RPBE predicts that diffusion of the pair of substitutional O and a vacancy on N sites along the Σ5 (001) twist grain boundary in rock-salt TiN (remark: not checked against measurements) has a segregation energy from the same defect in bulk TiN (negative if bound) of -1.62 eV.